* MgTe4Zn3 (I-42m): HSEsol mean atomic volume 29.2 Å³/atom
* AlFe6Ga2(010) surface (C2/m): RPBE RPBE ΔE_ads(*H) -0.30 eV, E_ads of CH3 (RPBE) 1.03 eV, difference in adsorption energy (H minus CH3) calculated with the RPBE functional -1.33 eV
* HfNZr(012) surface (Pmn21): DFT (r2SCAN) surface formation energy 2.08 J m-2
* CaMgPt2P2 (Pmc21), (121) surface: DFT (r2SCAN) surface formation energy 1.14 J m-2
* Ag3AlIn3 (R-3): DFT (r2SCAN) magnetic moment 0.00 μB/atom
* silver(I) molybdate (Fd-3m): DFT (r2SCAN) magnetic moment 0.00 μB/atom
* C36Si35W (P3m1): DFT (r2SCAN) magnetic moment 0.00 μB/atom
* Cu12Nb3SbTe16 (I-43m): HSEsol calculated SOC-corrected band gap 0.46 eV, ρ 6.39 g/cm3, energy relative to competing phases 46 meV/atom